Ca4BiSbO in I4mm
functional: HSE06+SOC
thermopower S (undoped, a direction, 600 K): -157 uV/K
thermopower S (undoped, a direction, 900 K): -108 uV/K
Seebeck coefficient along c at zero doping and T = 600 K: 283 uV/K
Seebeck coefficient along c at zero doping and T = 900 K: 239 uV/K

ZnIn2SeS3 in P2/m, electrons
functional: r2SCAN+SOC
Seebeck coefficient at 600 K and a carrier concentration of 1e+18 cm⁻³: -410 uV/K
Seebeck coefficient at 600 K and a carrier concentration of 1e+19 cm⁻³: -232 uV/K
Seebeck coefficient at 600 K and a carrier concentration of 1e+20 cm⁻³: -140 uV/K
Seebeck coefficient at 600 K and a carrier concentration of 1e+21 cm⁻³: -74 uV/K